Calculated properties

Crystal	Space group	Case	Theory	Remark	Result
amorphous Hf2Si2O5N2	-	reaction Hf-N + NH3 → Hf-NH2 + H-N of one molecule with one Hf-N bond, mean over 3 typical bonds	r²SCAN+rVV10	this method missed its lab check on reaction energies; a learned potential made the glass; the search is unsure in glasses with a metal; at some sites the attacked bond doesn't fully break; at some sites it includes a lasting rearrangement of the glass	reaction energy relative to the gas-phase molecule and the pristine glass (negative = exothermic) 0.37 eV
oxygen vacancy near the a-HfO2/a-InGaZn4O7 interface	-	layer: amorphous InGaZn4O7, distance from interface 2: 2.0 Å, bonded atoms: 1 Ga + 1 In + 2 Zn	r²SCAN	one site in one model; a metastable level in HSE06; the glass itself may hold the carrier; includes a wider rearrangement of the stack; not converged with the cell's size; the same calculation in HSE06 missed its lab check	trap energy ET − EV for the +1/0 transition, with respect to the a-InGaZn4O7 valence band 1.01 eV
beta-Si3N4	P6_3/m	nitrogen interstitial (N(i)), spin magnetic moments of 1 and 0 μB in charge states -2 and -3, respectively, metastable in charge state -3	r²SCAN	one charge is never the lowest (negative U); this method missed its lab check	ε(2-/3-) − Ev 2.64 eV; Ec − ε(2-/3-) 2.35 eV
pristine C54-TiSi2(001)	-	reaction Si(nPr)(OMe)3 → C6H15O3Si* + H* (by C-H scission; Si(nPr)(OMe)3 = trimethoxy(propyl)silane), 1.57 nm² periodic slab, gas held at 10 Pa	transition-state theory on rev-vdW-DF2//r²SCAN+rVV10	this method missed its lab check on sticking probabilities; a lower, reacted state exists; includes a rearrangement of the surface; the slab has a lower form; with estimated vibrations	Arrhenius activation energy of the reaction from the adsorbed state at 250 °C 0.94 eV; log10 of the forward rate constant from the adsorbed state (s⁻¹) at 250 °C 2.8
am-Ga2O3	-	Ga atom (bonded to 5 O; 3.62 Å from the defect) at interstitial H (charge -1; as H on metal; nearest metals Ga at 1.6 Å, Ga at 2.8 Å, Ga at 2.9 Å, Ga at 3.0 Å and Ga at 3.2 Å)	r²SCAN	such values missed their lab check; a learned potential made the glass; usually not the lowest form at this charge	⁷¹Ga C_Q -9.8 MHz; ηQ 0.78
amorphous indium gallium oxide with an atomic In:Ga ratio of 1:1	-	O atom (neighbours Ga at 1.88 Å (which has 5 O), In at 2.14 Å (6 O), In at 2.35 Å (6 O), In at 2.50 Å (6 O)), defect-free, quenched sample 2, rearranged to a lower-energy structure, broadened by 1 eV, energy axis aligned to the experimental ZnO peak	r²SCAN with half a core hole	not checked against measurements; a learned potential made the glass	O K-edge XAS peak cross-section (1st of 3 peaks) 1.41 Mb; maximum cross-section σ_max of O K-edge absorption peak 2 of 3 1.04 Mb; O K-edge XANES peak cross-section (peak 3 of 3) 0.47 Mb
diamond cubic Si	Fd-3m	rhenium on a lattice site (Re(Si))	HSE	-	lowest thermodynamically stable charge state -1 e
clean (110) facet of W	-	reaction C5H13O2Si* + H2O → C5H14O2Si + OH* at a full inhibitor layer of trimethoxy(propyl)silane (bound by Si(nPr)(OMe)3 → SiC5H13O2* + CH2O* + ½ H2; 2.0 per nm²), 1.48 nm² supercell	r²SCAN+rVV10	this method missed its lab check on layers' densities and losses; the reference surface relaxed to a lower form	reaction energy from the separated reactants to the separated products 0.90 eV